{"formula": "Hf5Co2Pt", "sg": "I4/mcm, tetragonal", "xc": "r2SCAN", "ρ × λ (worst axis) [×10⁻¹⁶ Ω m²]": 24.9}